First-principles data

| compound | symmetry | system | functional | remark | result |
|---|---|---|---|---|---|
| LaZr2CrN4 | P2_1/m | O_N (next to 1 Cr), 1 in every 16 substituted | PBEsol | - | average DOS within approximately ±0.4 eV of the Fermi level 0.475 states/eV per atom |
| Ba3SrAu4 | Im-3m | N_i×, 32 atoms per supercell | r2SCAN+SOC | - | average DOS within approximately ±0.4 eV of the Fermi level 0.612 states/eV per atom |
| WMo4Se10 | Cm | sheet, 1 layer | r2SCAN+D3(BJ) | - | hole effective mass m_h* harmonically averaged over directions 0.562 m_e |
| In2Ga4AlSb7 | Imm2 | neutral H interstitial, 28-atom cell, from the pure elements | LDA | doubtful: it includes the strain energy of another functional's geometry | defect formation enthalpy ΔH_f 0.99 eV |
| CrTaC2 | P4/mmm | (110) surface plane, 4.3 Å thick film | HISS | doubtful | work function φ 3.67 eV |
| La3Ni7Cu2 | C2/m | (100) surface plane, 12.3 Å thick film | LDA | - | average DOS within approximately ±0.2 eV of the Fermi level 0.675 states/eV per atom |
| Mn5Si | P-62m | - | PBEsol | - | average DOS within approximately ±0.2 eV of the Fermi level 0.905 states/eV per atom; VRH shear modulus G 89.85 GPa; modulus of elasticity (Hill average) 244.6 GPa; elastic stiffness c11 438.0 GPa; elastic stiffness c12 286.9 GPa; elastic stiffness c13 168.6 GPa |
| Ag2SiSSe2 | Cmc2_1 | - | HSE06 | - | computed VBM–CBM gap 1.84 eV |
| TiNi5As | P4/mmm | V_Ti×, 28-site supercell, all Δμ = 0 relative to the elemental phases | N12 | doubtful: it includes the strain energy of another functional's geometry | defect formation enthalpy ΔH_f 3.15 eV |
| Ti4TaV3C4 | R3m | Zr_Ti (site 2 of 2), 1 in every 8 substituted | r2SCAN+SOC | - | substitution energy E_sub 0.36 eV |
| Rh2Pd | P-3m1 | (0001) surface plane, 13.2 Å thick film | HISS+SOC | - | average DOS within approximately ±0.2 eV of the Fermi level 0.787 states/eV per atom |
| Hf6NO | R-3 | - | SevenNet-l3i5 (machine-learned potential) | - | ΔH_f -1.15 eV/atom |
| RhNi3Al4 | P4/mmm | (110) surface plane, 4.1 Å thick film | r2SCAN+rVV10 | - | computed VBM–CBM gap 0.00 eV |
| BaWN3 | C2/m | (110) surface, 14.9 Å film | PBEsol | - | electron affinity χ 1.52 eV |
| Sc3RuGa2AlZn2 | Amm2 | - | PET-MAD-S 1.6 (machine-learned potential) | - | bulk modulus B 84 GPa |
| Mg3Pd4Al2 | P-3m1 | (11-20) surface, 8.7 Å film | SevenNet-0 (machine-learned potential) | - | surface energy 1.00 J/m2 |
| Ti2IrAl8 | P4/mmm | - | r2SCAN | - | average DOS within approximately ±0.4 eV of the Fermi level 0.428 states/eV per atom |
| K5AgO2Cl2 | Cmmm | - | HSE06 | - | computed widest gap in the density of states around E_F 3.179 eV; computed gap between the highest occupied and lowest unoccupied levels 3.179 eV |
| ilmenite cadmium metastannate | - | Ge_O, 1 in every 24 substituted | PBEsol+D3(BJ) | doubtful: it includes the strain energy of another functional's geometry | substitution energy E_sub 6.02 eV |
| Sc3Ge4 | Cmcm | Ge_Sc× (8-fold site), 42 atoms per supercell | HSE12s | - | average DOS within approximately ±0.4 eV of the Fermi level 0.298 states/eV per atom |
| PdTa2Te6 | C2/m | V_Ta×, 27 atoms per supercell | r2SCAN+rVV10 | - | average DOS within approximately ±0.4 eV of the Fermi level 0.388 states/eV per atom |
| Si8C7Ge | Pmm2 | V_Si× (site 3 of 6), 64-site supercell, all Δμ = 0 relative to the elemental phases | OFR2 | doubtful: it includes the strain energy of another functional's geometry | defect formation enthalpy ΔH_f 5.50 eV |
| CuGa2AsSe2 | Cmc2_1 | (100) surface plane, 11.9 Å thick film | PBEsol | - | electron affinity χ 4.05 eV |
| SrZn2InGa | I4mm | (100) surface plane, 6.6 Å thick film | BEEF-vdW | - | work function φ 3.80 eV |